Relaxed structures from a DFT study of Mo on Al's site in Al8SbAs7 (F-43m)

They can include metastable forms and reference structures, such as a clean host or a free molecule. Learned potentials proposed many of the starting structures, and made any amorphous part.

A periodic cell (Al31As28MoSb4, charge -1, net moment 2 μB), relaxed in HSE06:
64
Lattice="0 11.485 0 -11.485 0 0 0 0 11.485" pbc="T T T"
As -2.877 2.865 0.007
Sb -5.731 5.755 0.004
As -8.621 8.609 0.007
Sb -11.391 0.096 0.095
Al -4.324 1.423 1.432
Al -1.429 4.283 1.446
Al -10.063 7.163 1.432
Al -7.202 10.056 1.446
Mo -9.82 1.659 1.499
Al -7.241 4.246 1.472
Al -4.236 7.25 1.488
Al -1.458 10.028 1.476
As -0.043 2.816 2.883
As -5.766 2.853 2.869
As -8.633 5.721 2.87
As -2.883 5.729 2.868
As -5.756 8.603 2.868
As -0.008 8.603 2.869
As -8.668 11.437 2.887
As -2.884 11.479 2.869
Al -7.273 1.455 4.246
Al -10.033 4.213 4.245
Al -1.503 7.222 4.247
Al -4.264 9.984 4.247
Al -1.464 1.43 4.322
Al -4.333 4.293 4.303
Al -7.193 7.153 4.304
Al -10.058 10.02 4.324
As -8.622 2.865 5.75
As -2.889 2.877 5.742
As -5.752 5.734 5.739
As -8.609 8.596 5.743
As -2.88 8.607 5.746
As -0.014 11.473 5.736
Sb -5.738 0.001 5.752
Sb 0 5.748 5.752
Al -10.067 1.419 7.168
Al -4.236 1.494 7.237
Al -1.504 4.246 7.233
Al -7.185 4.302 7.172
Al -9.993 7.25 7.238
Al -4.32 7.166 7.175
Al -7.24 9.982 7.233
Al -1.438 10.048 7.176
As -5.73 2.869 8.591
As -0.014 2.861 8.603
As -2.878 5.747 8.618
As -8.617 5.756 8.592
As -5.74 8.608 8.618
As -0.01 8.62 8.622
As -8.626 11.473 8.603
As -2.867 11.477 8.622
Al -7.158 1.415 10.002
Al -1.471 1.466 10.03
Al -4.256 4.241 9.997
Al -10.072 4.329 10.002
Al -7.245 7.231 9.997
Al -10.022 10.016 10.03
Al -1.435 7.172 10.06
Al -4.314 10.051 10.06
As -8.514 2.974 11.297
As -0.008 5.729 11.483
As -2.852 8.634 11.48
As -5.758 11.479 11.483

A periodic cell (Al31As28MoSb4, charge -2, net moment 5 μB), relaxed in HSE06:
64
Lattice="0 11.485 0 -11.485 0 0 0 0 11.485" pbc="T T T"
Sb -5.823 5.663 0.077
Sb -11.316 0.17 0.159
Al -4.321 1.416 1.416
Al -1.488 4.32 1.432
Al -10.07 7.165 1.416
Al -7.166 9.998 1.432
Al -1.436 10.05 1.438
Al -7.417 4.069 1.508
Al -4.268 7.219 1.455
Mo -9.694 1.792 1.744
As -5.755 2.833 2.856
As -0.183 2.92 2.912
As -8.653 5.731 2.856
As -2.908 5.758 2.861
As -5.729 8.578 2.861
As -0.018 8.603 2.852
As -8.566 11.303 2.912
As -2.883 11.468 2.852
Al -7.307 1.453 4.181
Al -10.033 4.179 4.181
Al -1.501 7.221 4.243
Al -4.265 9.985 4.243
Al -1.481 1.435 4.308
Al -4.336 4.287 4.28
Al -7.199 7.15 4.28
Al -10.051 10.005 4.308
Sb -5.748 0.016 5.739
As -8.633 2.853 5.722
As -2.911 2.867 5.734
Sb -11.47 5.738 5.739
As -5.761 5.725 5.722
As -8.619 8.575 5.734
As -2.878 8.608 5.745
As -0.011 11.476 5.712
Al -10.066 1.42 7.158
Al -4.231 1.481 7.244
Al -1.523 4.25 7.211
Al -7.2 4.286 7.154
Al -4.326 7.16 7.165
Al -10.005 7.256 7.244
Al -7.236 9.963 7.211
Al -1.432 10.054 7.17
As -5.73 2.867 8.569
As -0.031 2.863 8.579
As -2.894 5.743 8.617
As -8.619 5.756 8.569
As -5.743 8.592 8.617
As -0.008 8.646 8.638
As -8.623 11.455 8.579
As -2.84 11.478 8.638
Al -7.163 1.419 9.972
Al -10.067 4.323 9.972
Al -4.298 4.253 10.003
Al -7.233 7.188 10.003
Al -1.44 7.175 10.047
Al -4.311 10.046 10.047
Al -1.43 1.46 10.055
Al -10.026 10.056 10.055
As -8.591 2.895 11.221
As -2.891 2.864 11.463
As -0.014 5.722 11.464
As -8.622 8.595 11.463
As -2.861 8.625 11.473
As -5.764 11.472 11.464

A periodic cell (Al31As28MoSb4, charge +3), relaxed in HSE06:
64
Lattice="0 11.485 0 -11.485 0 0 0 0 11.485" pbc="T T T"
As -2.884 2.856 0.014
As -8.63 8.602 0.014
Sb -11.346 0.14 0.097
Al -4.321 1.42 1.435
Al -1.49 4.371 1.368
Al -10.066 7.165 1.435
Al -7.115 9.996 1.367
Al -4.249 7.237 1.485
Al -1.51 9.976 1.546
Mo -9.9 1.586 1.62
Al -7.217 4.27 1.566
As -0.062 2.859 2.85
As -8.627 11.424 2.85
As -2.883 0.009 2.868
As -5.719 2.869 2.869
As -2.886 5.738 2.874
As -8.617 5.767 2.869
As -11.477 8.603 2.868
As -5.748 8.601 2.874
Al -7.226 1.549 4.256
Al -9.937 4.26 4.256
Al -4.316 4.316 4.322
Al -7.17 7.17 4.322
Al -1.513 7.238 4.251
Al -4.248 9.973 4.251
Al -1.494 1.375 4.374
Al -10.111 9.992 4.374
As -2.886 2.873 5.747
As -5.743 5.743 5.742
Sb -0.024 5.714 5.716
As -8.613 8.6 5.747
Sb -5.773 11.462 5.716
As -8.621 2.866 5.756
As -2.877 8.609 5.751
As -0.009 11.478 5.758
Al -10.06 1.426 7.16
Al -4.266 1.481 7.224
Al -1.51 4.248 7.239
Al -7.172 4.314 7.161
Al -10.005 7.221 7.224
Al -4.316 7.17 7.168
Al -7.238 9.977 7.239
Al -1.444 10.042 7.171
As -8.623 0.019 8.602
As -11.467 2.863 8.602
As -5.754 2.873 8.604
As -8.613 5.732 8.604
As -2.869 5.758 8.607
As -5.728 8.617 8.608
As -0.016 8.622 8.617
As -2.864 11.47 8.617
Al -1.527 1.551 9.945
Al -9.935 9.959 9.945
Al -7.113 1.369 10.003
Al -4.242 4.248 9.955
Al -10.117 4.373 10.003
Al -7.238 7.244 9.955
Al -1.439 7.18 10.044
Al -4.306 10.047 10.044
As -8.675 2.811 11.458
Sb -5.768 5.718 11.462
As -0.009 5.763 11.479
As -2.852 8.634 11.469
As -5.723 11.478 11.479

A periodic cell (Al31As28MoSb4, charge -3), relaxed in HSE06 with forces of up to 0.15 eV/Å left:
64
Lattice="0 11.485 0 -11.485 0 0 0 0 11.485" pbc="T T T"
As -2.883 2.865 0.004
As -0.103 5.785 0.049
As -8.62 8.602 0.004
As -2.822 8.663 0.017
As -5.7 11.383 0.049
Sb -11.235 0.251 0.051
Sb -5.858 5.628 0.215
Mo -9.303 2.182 0.758
Al -4.31 1.422 1.445
Al -10.063 7.175 1.445
Al -1.353 10.133 1.422
Al -1.437 4.283 1.501
Al -4.245 7.241 1.494
Al -7.202 10.049 1.501
Al -7.518 3.968 1.822
As -8.652 0.2 2.637
As -11.285 2.833 2.637
As -2.828 0.021 2.862
As -2.886 5.748 2.909
As -5.737 8.599 2.909
As -11.465 8.658 2.862
As -5.674 2.828 2.978
As -8.657 5.812 2.978
Al -7.28 1.434 4.227
Al -1.298 1.516 4.173
Al -10.052 4.205 4.227
Al -1.479 7.259 4.245
Al -4.226 10.006 4.246
Al -9.97 10.188 4.173
Al -4.303 4.313 4.375
Al -7.172 7.182 4.375
As -11.474 0.012 5.687
As -2.823 2.843 5.7
As -8.642 8.663 5.699
As -8.619 2.867 5.751
As -5.788 5.696 5.81
Sb -0.02 5.745 5.768
As -2.885 8.6 5.761
Sb -5.741 11.465 5.767
Al -1.427 10.059 7.146
Al -10.068 1.417 7.169
Al -1.56 4.258 7.25
Al -4.341 7.145 7.201
Al -7.228 9.925 7.25
Al -4.262 1.534 7.253
Al -7.224 4.262 7.311
Al -9.951 7.223 7.253
As -0.113 2.808 8.566
As -0.052 8.578 8.592
As -8.677 11.372 8.566
As -2.908 11.434 8.592
As -5.856 2.703 8.71
As -8.782 5.63 8.71
As -2.963 5.702 8.675
As -5.783 8.523 8.675
Al -1.519 1.399 10.016
Al -4.404 4.183 10.043
Al -7.303 7.082 10.042
Al -1.492 7.164 10.05
Al -10.086 9.967 10.016
Al -4.322 9.993 10.05
Al -7.623 1.03 10.478
Al -10.457 3.861 10.48
As -7.991 3.496 10.867

A periodic cell (Al31As28MoSb4, charge -1), relaxed in HSE06:
64
Lattice="0 11.485 0 -11.485 0 0 0 0 11.485" pbc="T T T"
Sb -11.456 0.03 0.033
Al -4.329 1.418 1.421
Al -1.449 4.287 1.438
Al -10.068 7.157 1.421
Al -7.2 10.037 1.438
Mo -9.959 1.527 1.51
Al -7.243 4.243 1.469
Al -4.248 7.238 1.485
Al -1.493 9.993 1.467
As -5.752 2.861 2.862
As -0.023 2.856 2.874
As -8.625 5.734 2.862
As -2.886 5.735 2.862
As -5.751 8.601 2.862
As -0.007 8.601 2.858
As -8.63 11.463 2.874
As -2.885 11.479 2.858
Al -7.258 1.473 4.24
Al -10.013 4.228 4.24
Al -1.501 7.226 4.24
Al -4.26 9.985 4.239
Al -1.455 1.434 4.303
Al -4.326 4.296 4.296
Al -7.19 7.16 4.296
Al -10.052 10.031 4.303
Sb -5.739 0.001 5.742
As -8.625 2.861 5.742
As -2.887 2.87 5.733
As -5.754 5.732 5.731
Sb 0 5.747 5.742
As -8.616 8.599 5.733
As -2.882 8.604 5.738
As -0.013 11.473 5.727
Al -10.069 1.418 7.165
Al -4.25 1.491 7.234
Al -1.498 4.241 7.225
Al -7.189 4.298 7.164
Al -9.996 7.236 7.234
Al -4.323 7.163 7.166
Al -7.245 9.989 7.225
Al -1.44 10.047 7.163
As -5.751 2.866 8.598
As -0.009 2.861 8.602
As -8.62 5.735 8.598
As -2.879 5.739 8.605
As -5.747 8.607 8.605
As -0.015 8.607 8.604
As -8.626 11.477 8.602
As -2.879 11.471 8.605
Al -7.187 1.431 10.034
Al -1.495 1.469 9.999
Al -4.261 4.239 9.986
Al -10.055 4.299 10.034
Al -7.247 7.225 9.986
Al -1.437 7.162 10.049
Al -10.017 9.991 9.999
Al -4.324 10.049 10.049
As -8.599 2.887 11.44
As -2.887 2.86 11.479
Sb -5.737 5.748 11.479
As -0.013 5.723 11.475
As -8.626 8.599 11.479
As -2.875 8.611 11.463
As -5.763 11.473 11.475

A periodic cell (Al31As28MoSb4, charge -1, net moment 4 μB), relaxed in HSE06 with forces of up to 0.12 eV/Å left:
64
Lattice="0 11.485 0 -11.485 0 0 0 0 11.485" pbc="T T T"
Sb -11.442 0.044 0.048
Al -4.32 1.419 1.422
Al -7.26 4.227 1.437
Al -1.472 4.329 1.433
Al -10.067 7.166 1.422
Al -7.157 10.014 1.433
Al -4.251 7.235 1.475
Al -1.479 10.008 1.482
Mo -9.902 1.584 1.609
As -5.766 2.855 2.848
As -8.631 5.72 2.848
As -0.161 2.909 2.897
As -2.909 5.747 2.861
As -5.739 8.577 2.861
As -0.01 8.599 2.869
As -8.577 11.325 2.897
As -2.887 11.476 2.869
Al -7.262 1.441 4.217
Al -10.045 4.224 4.217
Al -1.512 7.222 4.241
Al -4.264 9.974 4.241
Al -1.468 1.435 4.314
Al -4.334 4.291 4.295
Al -7.195 7.152 4.295
Al -10.051 10.018 4.314
As -8.638 2.848 5.711
As -2.905 2.862 5.742
As -5.758 5.728 5.731
Sb -0.008 5.743 5.742
As -8.624 8.581 5.742
Sb -5.743 11.478 5.742
As -0.005 11.481 5.718
As -2.873 8.613 5.751
Al -10.068 1.419 7.168
Al -4.253 1.49 7.236
Al -1.511 4.238 7.222
Al -7.198 4.288 7.152
Al -9.996 7.233 7.236
Al -4.323 7.163 7.167
Al -7.248 9.975 7.222
Al -1.427 10.059 7.167
As -5.751 2.859 8.581
As -0.007 2.872 8.602
As -8.627 5.735 8.581
As -2.875 5.747 8.611
As -5.739 8.611 8.611
As -0.005 8.623 8.616
As -8.614 11.479 8.602
As -2.863 11.481 8.616
Al -7.173 1.439 10.032
Al -1.475 1.488 10.016
Al -4.271 4.237 9.972
Al -10.048 4.313 10.032
Al -7.249 7.215 9.972
Al -9.998 10.011 10.016
Al -1.432 7.173 10.053
Al -4.313 10.054 10.053
As -8.579 2.907 11.349
As -2.889 2.876 11.477
Sb -5.741 5.745 11.473
As -0.01 5.731 11.476
As -8.61 8.597 11.477
As -2.865 8.621 11.475
As -5.756 11.476 11.476

A periodic cell (Al31As28MoSb4, charge -2, net moment 3 μB), relaxed in HSE06:
64
Lattice="0 11.485 0 -11.485 0 0 0 0 11.485" pbc="T T T"
Sb -11.321 0.165 0.137
Sb -5.933 5.553 0.183
Al -4.297 1.42 1.421
Al -1.449 4.286 1.424
Al -10.066 7.19 1.421
Al -4.314 7.172 1.43
Al -7.2 10.037 1.424
Al -1.443 10.043 1.427
Mo -9.638 1.849 1.629
Al -7.617 3.869 1.747
As -0.024 8.615 2.848
As -2.871 11.462 2.848
As -5.667 2.84 2.883
As -0.089 2.849 2.911
As -8.646 5.819 2.883
As -2.876 5.751 2.851
As -5.735 8.61 2.851
As -8.638 11.397 2.911
Al -7.318 1.542 4.139
Al -9.943 4.168 4.139
Al -1.488 7.219 4.248
Al -4.267 9.998 4.248
Al -1.479 1.414 4.32
Al -4.292 4.302 4.292
Al -7.184 7.194 4.292
Al -10.072 10.007 4.319
Sb -5.779 0.026 5.711
As -8.611 2.875 5.75
As -2.887 2.869 5.735
Sb -11.46 5.707 5.71
As -5.745 5.741 5.719
As -8.617 8.599 5.735
As -2.883 8.603 5.741
As -0.019 11.467 5.735
Al -10.057 1.429 7.153
Al -4.241 1.473 7.217
Al -7.181 4.306 7.166
Al -1.522 4.263 7.215
Al -10.013 7.246 7.217
Al -4.323 7.163 7.179
Al -7.223 9.964 7.215
Al -1.448 10.039 7.182
As -5.709 2.875 8.567
As -0.039 2.859 8.565
As -2.91 5.731 8.636
As -8.611 5.777 8.567
As -5.755 8.576 8.636
As -0.014 8.626 8.632
As -8.627 11.447 8.565
As -2.861 11.472 8.632
Al -7.148 1.395 9.925
Al -10.091 4.338 9.926
Al -1.438 1.454 10.033
Al -10.032 10.048 10.033
Al -4.335 4.276 10.056
Al -7.21 7.151 10.056
Al -1.456 7.167 10.051
Al -4.319 10.03 10.051
As -8.537 2.949 11.118
As -5.761 -0.001 11.463
As -2.878 2.861 11.457
As -0.002 5.725 11.463
As -8.625 8.608 11.457
As -2.882 8.604 11.482

A periodic cell (Al31As28MoSb4, charge +2, net moment 1 μB), relaxed in DD-RSH-CAM:
64
Lattice="0 11.485 0 -11.485 0 0 0 0 11.485" pbc="T T T"
Sb -11.454 0.033 0.003
As -2.884 2.851 0
As -8.636 8.603 0
Al -4.329 1.42 1.423
Al -1.457 4.321 1.38
Al -10.067 7.159 1.423
Al -7.166 10.03 1.38
Al -7.255 4.232 1.532
Al -4.213 7.274 1.497
Al -1.492 9.995 1.506
Mo -9.959 1.528 1.574
As -5.74 2.86 2.864
As -0.061 2.891 2.895
As -8.628 5.747 2.864
As -2.896 5.705 2.858
As -5.783 8.591 2.857
As -0.005 8.596 2.856
As -8.596 11.426 2.895
As -2.892 11.482 2.856
Al -1.509 7.243 4.238
Al -4.244 9.978 4.238
Al -1.48 1.398 4.336
Al -7.238 1.514 4.255
Al -9.973 4.25 4.256
Al -4.337 4.294 4.317
Al -7.193 7.15 4.317
Al -10.089 10.007 4.336
As -2.89 2.869 5.736
As -5.749 5.738 5.736
Sb -0.021 5.728 5.734
As -8.619 8.597 5.736
As -2.888 8.6 5.738
Sb -5.761 11.467 5.734
As -0.012 11.475 5.734
As -8.623 2.864 5.752
Al -10.065 1.422 7.161
Al -4.243 1.488 7.24
Al -1.51 4.242 7.231
Al -7.177 4.31 7.16
Al -9.999 7.244 7.24
Al -4.324 7.163 7.164
Al -7.246 9.977 7.231
Al -1.441 10.046 7.16
As -8.618 0.006 8.591
As -11.482 2.87 8.59
As -5.763 2.875 8.612
As -8.613 5.724 8.611
As -2.874 5.754 8.598
As -5.733 8.613 8.598
As -0.017 8.622 8.611
As -2.865 11.47 8.611
Al -7.163 1.398 10.026
Al -1.498 1.519 9.971
Al -4.212 4.242 9.976
Al -10.089 4.324 10.026
Al -1.432 7.169 10.039
Al -7.246 7.274 9.976
Al -9.968 9.989 9.971
Al -4.318 10.055 10.039
As -8.631 2.856 11.444
Sb -5.79 5.698 11.456
As -0.009 5.744 11.469
As -2.864 8.623 11.452
As -5.743 11.478 11.469

A periodic cell (Al31As28MoSb4, charge +1, net moment 2 μB), relaxed in DD-RSH-CAM:
64
Lattice="0 11.485 0 -11.485 0 0 0 0 11.485" pbc="T T T"
Sb -11.45 0.036 0.004
As -2.888 2.87 0
As -8.616 8.598 0
Al -4.32 1.426 1.428
Al -1.471 4.338 1.394
Al -10.06 7.167 1.428
Al -7.148 10.016 1.395
Al -7.238 4.248 1.497
Al -4.251 7.235 1.481
Al -1.492 9.994 1.508
Mo -9.963 1.524 1.584
As -2.88 0.005 2.865
As -5.734 2.874 2.86
As -0.057 2.901 2.898
As -2.882 5.741 2.873
As -8.612 5.752 2.86
As -11.481 8.606 2.865
As -5.745 8.604 2.873
As -8.585 11.429 2.898
Al -1.502 7.237 4.247
Al -4.249 9.984 4.247
Al -1.477 1.406 4.343
Al -7.224 1.521 4.256
Al -9.965 4.262 4.256
Al -4.32 4.309 4.31
Al -7.177 7.166 4.31
Al -10.081 10.009 4.343
As -2.887 2.874 5.743
As -5.746 5.74 5.74
Sb -0.007 5.744 5.737
As -8.612 8.599 5.743
As -2.875 8.611 5.748
Sb -5.742 11.479 5.737
As -0.007 11.479 5.742
As -8.618 2.868 5.751
Al -10.061 1.426 7.166
Al -4.256 1.494 7.244
Al -7.176 4.31 7.171
Al -1.504 4.253 7.229
Al -9.992 7.23 7.244
Al -4.316 7.17 7.171
Al -7.233 9.982 7.229
Al -1.437 10.049 7.173
As -8.611 0.006 8.594
As -11.48 2.875 8.594
As -5.755 2.873 8.611
As -8.613 5.731 8.611
As -2.874 5.752 8.61
As -5.734 8.612 8.61
As -0.009 8.622 8.62
As -2.865 11.477 8.62
Al -7.162 1.405 10.028
Al -1.501 1.531 9.977
Al -10.081 4.324 10.028
Al -4.257 4.252 9.981
Al -7.234 7.229 9.981
Al -9.955 9.985 9.977
Al -1.439 7.177 10.051
Al -4.31 10.047 10.051
As -8.628 2.858 11.457
Sb -5.748 5.738 11.476
As -0.005 5.747 11.476
As -2.861 8.626 11.478
As -5.74 11.481 11.476

A periodic cell (Al31As28MoSb4, net moment 3 μB), relaxed in DD-RSH-CAM:
64
Lattice="0 11.485 0 -11.485 0 0 0 0 11.485" pbc="T T T"
As -2.883 2.865 0.005
As -8.621 8.604 0.005
As -2.848 8.638 0.002
Sb -11.413 0.073 0.058
Al -4.325 1.422 1.43
Al -1.44 4.293 1.435
Al -10.064 7.161 1.43
Al -7.194 10.046 1.435
Mo -9.844 1.643 1.536
Al -7.232 4.254 1.451
Al -4.237 7.25 1.486
Al -1.467 10.02 1.501
As -0.078 2.815 2.924
As -5.764 2.861 2.854
As -8.625 5.722 2.854
As -2.885 5.728 2.869
As -5.758 8.601 2.869
As -0.005 8.599 2.873
As -8.671 11.408 2.924
As -2.887 11.482 2.873
Al -7.263 1.481 4.24
Al -10.005 4.223 4.24
Al -1.509 7.225 4.247
Al -4.261 9.977 4.247
Al -4.335 4.296 4.301
Al -7.19 7.151 4.301
Al -1.487 1.402 4.36
Al -10.084 9.999 4.36
As -8.623 2.864 5.748
As -2.899 2.876 5.745
As -5.749 5.737 5.736
Sb -0.004 5.742 5.738
As -8.611 8.587 5.745
Sb -5.744 11.483 5.738
As -2.878 8.608 5.751
As -0.019 11.467 5.759
Al -10.064 1.422 7.17
Al -4.244 1.49 7.239
Al -1.507 4.25 7.227
Al -7.18 4.307 7.166
Al -9.996 7.242 7.239
Al -4.319 7.167 7.174
Al -7.237 9.979 7.227
Al -1.444 10.042 7.193
As -8.61 0 8.595
As -5.728 2.877 8.586
As -0.001 2.876 8.595
As -8.609 5.759 8.586
As -2.871 5.753 8.614
As -5.733 8.616 8.614
As -0.007 8.62 8.635
As -2.866 11.479 8.635
Al -7.141 1.424 9.994
Al -1.474 1.508 10.006
Al -4.25 4.248 9.986
Al -10.062 4.345 9.994
Al -7.238 7.236 9.986
Al -9.979 10.012 10.006
Al -1.436 7.171 10.067
Al -4.315 10.05 10.067
As -8.532 2.954 11.3
As -0.004 5.725 11.483
Sb -5.723 5.763 11.474
As -5.761 11.482 11.483

A periodic cell (Al31As28MoSb4, charge -1, net moment 2 μB), relaxed in DD-RSH-CAM:
64
Lattice="0 11.485 0 -11.485 0 0 0 0 11.485" pbc="T T T"
As -2.877 2.866 0.008
Sb -5.729 5.757 0.003
As -8.621 8.609 0.008
Sb -11.388 0.1 0.094
Al -4.324 1.423 1.432
Al -1.43 4.282 1.447
Al -10.063 7.162 1.432
Al -7.203 10.055 1.446
Mo -9.817 1.66 1.504
Al -7.24 4.247 1.469
Al -4.234 7.251 1.488
Al -1.456 10.03 1.476
As -0.049 2.815 2.883
As -5.768 2.853 2.869
As -8.634 5.72 2.869
As -2.883 5.73 2.868
As -5.756 8.603 2.868
As -0.008 8.603 2.869
As -8.668 11.431 2.889
As -2.883 11.479 2.869
Al -7.275 1.455 4.246
Al -10.033 4.211 4.245
Al -1.504 7.223 4.247
Al -4.264 9.983 4.247
Al -1.466 1.429 4.324
Al -4.334 4.293 4.303
Al -7.193 7.153 4.303
Al -10.059 10.017 4.327
As -2.89 2.877 5.742
As -5.752 5.734 5.738
As -8.609 8.595 5.743
As -2.88 8.607 5.747
As -0.014 11.473 5.737
Sb -5.739 0.001 5.751
As -8.622 2.865 5.751
Sb 0 5.748 5.751
Al -10.067 1.419 7.169
Al -4.236 1.494 7.237
Al -1.505 4.246 7.233
Al -7.185 4.302 7.172
Al -9.992 7.25 7.238
Al -4.321 7.166 7.174
Al -7.241 9.982 7.234
Al -1.439 10.047 7.175
As -5.73 2.869 8.591
As -0.014 2.861 8.604
As -2.878 5.747 8.618
As -8.617 5.757 8.591
As -5.739 8.609 8.619
As -0.01 8.62 8.621
As -8.625 11.472 8.604
As -2.867 11.476 8.621
Al -7.157 1.415 10.002
Al -1.472 1.466 10.03
Al -4.256 4.241 9.997
Al -10.072 4.331 10.002
Al -7.246 7.231 9.997
Al -10.021 10.015 10.031
Al -1.435 7.172 10.06
Al -4.314 10.052 10.061
As -8.511 2.977 11.291
As -0.008 5.728 11.483
As -2.849 8.637 11.481
As -5.758 11.479 11.483

A periodic cell (Al31As28MoSb4, charge -2, net moment 5 μB), relaxed in DD-RSH-CAM:
64
Lattice="0 11.485 0 -11.485 0 0 0 0 11.485" pbc="T T T"
Sb -5.82 5.667 0.075
Sb -11.317 0.169 0.159
Al -4.321 1.416 1.416
Al -1.49 4.321 1.432
Al -10.07 7.165 1.416
Al -7.165 9.996 1.432
Al -1.437 10.049 1.437
Al -7.41 4.076 1.503
Al -4.265 7.221 1.455
Mo -9.696 1.79 1.746
As -5.757 2.833 2.855
As -0.187 2.924 2.915
As -8.653 5.729 2.855
As -2.909 5.758 2.861
As -5.729 8.577 2.861
As -0.018 8.603 2.851
As -8.562 11.299 2.915
As -2.883 11.468 2.851
Al -7.303 1.449 4.185
Al -10.037 4.184 4.186
Al -1.502 7.222 4.242
Al -4.265 9.984 4.242
Al -1.483 1.435 4.308
Al -4.337 4.287 4.279
Al -7.199 7.149 4.279
Al -10.051 10.004 4.308
Sb -5.745 0.015 5.743
As -8.634 2.852 5.719
As -2.912 2.867 5.734
Sb -11.471 5.742 5.743
As -5.761 5.725 5.721
As -8.619 8.574 5.733
As -2.878 8.608 5.745
As -0.01 11.476 5.71
Al -10.066 1.42 7.157
Al -4.228 1.483 7.247
Al -1.525 4.248 7.211
Al -7.202 4.284 7.152
Al -4.326 7.16 7.164
Al -10.003 7.258 7.247
Al -7.238 9.961 7.211
Al -1.432 10.054 7.17
As -5.731 2.866 8.568
As -0.031 2.863 8.579
As -2.894 5.743 8.617
As -8.62 5.755 8.568
As -5.743 8.592 8.617
As -0.009 8.648 8.639
As -8.623 11.456 8.579
As -2.838 11.477 8.639
Al -7.163 1.419 9.972
Al -10.067 4.323 9.972
Al -4.298 4.252 10.001
Al -7.234 7.188 10.001
Al -1.44 7.174 10.047
Al -4.312 10.046 10.047
Al -1.43 1.459 10.054
Al -10.027 10.056 10.055
As -8.587 2.899 11.221
As -2.891 2.864 11.463
As -0.014 5.721 11.465
As -8.622 8.595 11.463
As -2.861 8.625 11.472
As -5.765 11.472 11.465

A periodic cell (Al31As28MoSb4, charge +3), relaxed in DD-RSH-CAM:
64
Lattice="0 11.485 0 -11.485 0 0 0 0 11.485" pbc="T T T"
As -2.885 2.855 0.015
As -8.631 8.601 0.015
Sb -11.339 0.147 0.101
Al -4.321 1.42 1.435
Al -1.49 4.37 1.367
Al -10.067 7.165 1.435
Al -7.116 9.996 1.367
Al -4.248 7.238 1.485
Al -1.508 9.979 1.545
Mo -9.895 1.591 1.627
Al -7.221 4.265 1.565
As -0.063 2.858 2.849
As -8.629 11.424 2.849
As -2.883 0.01 2.868
As -5.719 2.87 2.869
As -2.886 5.738 2.875
As -8.616 5.768 2.869
As -11.476 8.603 2.868
As -5.748 8.6 2.875
Al -1.514 7.239 4.25
Al -4.247 9.973 4.25
Al -7.229 1.55 4.253
Al -9.936 4.257 4.253
Al -4.316 4.316 4.322
Al -7.17 7.17 4.322
Al -1.494 1.375 4.374
Al -10.111 9.993 4.374
As -2.886 2.873 5.747
As -5.743 5.743 5.742
Sb -0.024 5.712 5.714
As -8.613 8.6 5.746
Sb -5.774 11.462 5.714
As -8.621 2.866 5.756
As -2.877 8.609 5.751
As -0.009 11.478 5.758
Al -10.06 1.426 7.16
Al -4.266 1.482 7.224
Al -1.51 4.247 7.24
Al -7.172 4.314 7.16
Al -10.004 7.22 7.224
Al -4.316 7.17 7.168
Al -7.239 9.976 7.24
Al -1.444 10.042 7.171
As -8.623 0.02 8.602
As -11.466 2.863 8.602
As -5.755 2.874 8.604
As -8.612 5.731 8.604
As -2.868 5.759 8.607
As -5.727 8.618 8.607
As -0.017 8.622 8.617
As -2.864 11.47 8.617
Al -1.527 1.551 9.945
Al -9.935 9.959 9.945
Al -7.114 1.37 10.005
Al -4.241 4.247 9.954
Al -10.116 4.372 10.005
Al -7.239 7.245 9.954
Al -1.439 7.18 10.045
Al -4.307 10.047 10.045
As -8.678 2.808 11.458
Sb -5.769 5.717 11.462
As -0.008 5.763 11.479
As -2.851 8.635 11.468
As -5.723 11.478 11.479

A periodic cell (Al31As28MoSb4, charge +3), relaxed in DD-RSH-CAM:
64
Lattice="0 11.485 0 -11.485 0 0 0 0 11.485" pbc="T T T"
Sb -11.439 0.047 0.034
As -2.89 2.865 0.021
Sb -5.774 5.712 0.004
As -8.621 8.596 0.021
Al -4.332 1.417 1.432
Al -1.451 4.334 1.396
Al -10.069 7.154 1.432
Al -7.152 10.035 1.396
Al -7.256 4.23 1.542
Al -4.194 7.292 1.513
Al -1.491 9.995 1.518
Mo -9.937 1.549 1.585
As -2.885 0.007 2.866
As -5.73 2.865 2.869
As -0.063 2.886 2.896
As -2.885 5.714 2.874
As -8.621 5.756 2.869
As -11.479 8.601 2.866
As -5.772 8.601 2.874
As -8.6 11.423 2.896
Al -7.24 1.52 4.244
Al -9.966 4.246 4.244
Al -1.504 7.26 4.247
Al -4.226 9.982 4.247
Al -1.473 1.399 4.346
Al -4.334 4.303 4.322
Al -7.183 7.153 4.322
Al -10.087 10.014 4.346
Sb -5.766 -0.001 5.737
As -8.627 2.859 5.748
As -2.883 2.877 5.736
As -5.746 5.74 5.74
Sb -0.002 5.72 5.737
As -8.609 8.603 5.736
As -0.01 11.476 5.746
As -2.876 8.61 5.758
Al -7.18 4.306 7.139
Al -10.063 1.423 7.162
Al -4.223 1.491 7.235
Al -1.504 4.244 7.235
Al -4.321 7.165 7.161
Al -9.995 7.263 7.235
Al -7.243 9.982 7.235
Al -1.432 10.054 7.173
As -8.614 0.011 8.596
As -11.475 2.872 8.596
As -5.779 2.871 8.612
As -8.615 5.707 8.612
As -2.862 5.77 8.599
As -5.716 8.624 8.599
As -0.011 8.622 8.627
As -2.864 11.475 8.627
Al -4.2 4.234 9.923
Al -7.253 7.287 9.923
Al -7.16 1.389 10.035
Al -1.496 1.527 9.96
Al -10.098 4.326 10.035
Al -9.959 9.99 9.96
Al -1.426 7.174 10.055
Al -4.312 10.06 10.055
As -8.624 2.862 11.445
As -0.007 5.746 11.478
As -2.852 8.634 11.461
As -5.74 11.479 11.478
